Formula; Symmetry; Case; Functional; Remark; Result
rock-salt GaN doped with 58.3 at.% Sc (cation basis); -; zero stress, one Sc₂₈Ga₂₀N₄₈ special quasirandom structure (SQS); LDA; the same calculation in r2SCAN+rVV10 missed its lab check; energy relative to the wurtzite phase -0.5 meV per formula unit
amorphous multicomponent oxide with In, Ga and Zn cations in a mole ratio of 5:1:3; -; O atom (bonded to 3 In at 2.07 to 2.12 Å), no defects, quench #3; LAK on r2SCAN geometries; "such values missed their lab check; a learned potential made the glass"; quadrupole coupling C_Q of ¹⁷O 4.38 MHz
Ca single atom on pristine 1T-phase PtSe₂ monolayer, free-standing; -; at its landing site; r2SCAN+rVV10; -; "Bader charge of Ca 1.46 e; Hirshfeld moment of Ca 0.00 μB; net spin moment 0 μB; shortest Ca-Se distance 2.72 Å; shortest Ca-Pt distance 2.83 Å"
YCu2Sn2; P4/nmm; r2SCAN structure; PBEsol; -; "ballistic conductance per area (across the (001) plane) 0.385 ×10¹⁵ S/m²; ballistic conductance per area (across the (100) plane) 0.492 ×10¹⁵ S/m²; ballistic conductance per area (across the (110) plane) 0.473 ×10¹⁵ S/m²; ballistic conductance per area (across the (101) plane) 0.493 ×10¹⁵ S/m²; ballistic conductance per area (across the (111) plane) 0.474 ×10¹⁵ S/m²"
amorphous porous organosilicate (SiCOH) with a 2:3 molar ratio of methyl groups to silicon (Si₂₇C₁₈O₄₅H₅₄ structural model); -; reaction Si-CH3 + H2O → Si-OH + CH4 of one molecule with one Si-CH3 bond, one bond chosen as representative, 1.84 Å long, coordination 3 O + 1 C at the attacked Si and 3 H + 1 Si at the leaving C, angles to the bond at that C 111°, 111°, 111°; r2SCAN+rVV10; "this method missed its lab check on reaction energies; the glass is a bond-switching model"; reaction energy (from the free gas and the empty glass, with the by-product removed to the gas, negative if favourable) -1.14 eV
Al on N's site in a stack of monoclinic HfO₂(010) between TiN(001) electrodes; -; 2.4 Å from the electrode's outer plane at interface 1, at a site bonded to 5 Ti, 9.4×10¹³ per cm²; r2SCAN; "one site in one model; the defect moves or rebonds away from this site; only its sign was checked against measurements"; shift of the electron barrier (positive if the effective work function rises) 0.14 eV
a shorted capacitor of wurtzite Al0.75Y0.25N (0001) between Cu(111) electrodes; -; 8 cation planes thick, ordered alloy with zigzag chains of the rarer cation, fcc Cu strained to fit the film, abrupt single-domain model, planes counted from the interface that the polarization points away from; r2SCAN+rVV10; not checked against measurements; "mean cation Bader charge in cation plane 1 2.28 e; mean cation Bader charge in cation plane 2 2.29 e; mean cation Bader charge in cation plane 3 2.29 e; mean cation Bader charge in cation plane 4 2.29 e; mean cation Bader charge in cation plane 5 2.29 e; mean cation Bader charge in cation plane 6 2.29 e"
YAl3N4; Cm; interstitial B, an ordered alloy, in the growth that favours it most, with chemical potentials relative to the elements of -0.43 eV for B; r2SCAN with HSE06 band edges; "a lower state may be missing; the guest may have taken a host atom's site; the host itself is unstable; the chemical potentials are unsure; an unsure finite-size correction; not checked against measurements"; "formation energy with Fermi level at valence band top (charge +3) -5.26 eV; formation energy with Fermi level in mid gap 0.31 eV"
addition channel of the gas-phase WO₂Cl₂ + SiH₂Cl₂ reaction leading to WO(SiH₂ClO)Cl₃; -; -; PW6B95-D3(BJ)//ωB97X-D3(BJ); not checked against measurements; reaction enthalpy at 298 K -65.9 kJ/mol
wurtzite ZnO; P6₃mc, No. 186; Be_Zn, neutral defects, 1 × 10²⁰ cm⁻³, directionally averaged; HSE06 (partly with r2SCAN force constants) + T-matrix and Boltzmann transport; the same calculation in r2SCAN missed its lab check; "lattice thermal conductivity at 200 K 69.7 W/(m K); lattice thermal conductivity at 400 K 31.9 W/(m K); lattice thermal conductivity at 600 K 19.9 W/(m K)"
Mo; Im3̄m, No. 229; zirconium replacing molybdenum at the pure screw (1/2)⟨111⟩ dislocation, Burgers vector b = 1/2⟨111⟩, ξ = ⟨111⟩, linear defect density of 1 per 8.1 Å; r2SCAN on PBEsol geometries; this method missed its lab check in other metals; binding energy to the dislocation (positive if they attract) 0.18 eV
gas-phase reaction GaH2(NHMe) → GaH + MeNH2; -; -; ωB97M-V//PBE0-D3(BJ); not checked against measurements; "reaction enthalpy at 298 K 110.0 kJ/mol; Gibbs energy of reaction at 298 K and 1 bar 69 kJ/mol; Gibbs energy of reaction at 500 K and 1 bar 42 kJ/mol; Gibbs energy of reaction at 700 K and 1 bar 15 kJ/mol"
β-Si3N4(0001) with 6.0 NH2 and 6.0 NH per nm²; -; "band of the twist of SiH2 bonded to I and N (mixed with the bend of NH bonded to two Si; skeletal bend at SiH2 bonded to I and N; one mode per cell) at the reacting site after the step N-H* + SiH2I2 → N-SiH2I* + HI, 1.5 nm² cell"; PBEsol; "such values missed their lab check in r2SCAN+rVV10; the product may have lower forms"; harmonic wavenumber 792 cm-1
hydroxyl-terminated α-Al₂O₃(0001) at a bridging OH coverage of 15.3 nm⁻²; -; "C atom (in a molecule with no bond to the surface; bonded to H and 2 O) of intact adsorbed HCOOH, surface coverage 0.73 nm⁻²"; r2SCAN ΔSCF on r2SCAN+rVV10 geometries; not checked against measurements; initial-state part of the C 1s shift (relative to C bonded to H and 2 O in gaseous HCOOH) -0.65 eV
the reaction C2H6* → C2H5* + H* on Rh(211); -; -; r2SCAN+rVV10//rev-vdW-DF2; "not checked against measurements; the slab's lower magnetic state isn't used"; reaction energy (each species adsorbed separately) -0.36 eV
electron-impact production of I⁺ from gaseous RuI with neutral Ru and 2 free electrons in the final state; -; -; r2SCAN-D4//ωB97X-D3(BJ); "not checked against measurements; includes a large, rough spin-orbit shift; an atom's spin-orbit lowering may be too small"; thermochemical threshold energy at 0 K 13.04 eV